Simulation summary

Zn substituting for In, with H added, near the a-HfO2/a-In2O3 interface, 3.1 Å into the a-In2O3 from interface 1 / HSE06 (remark: one site in one model; shallow levels aren't counted; its depth differs with its charge) / preferred charge state for a Fermi level at the valence band top of amorphous In2O3: 2 e / q at EF = E_CBM of amorphous In2O3: 0.00 e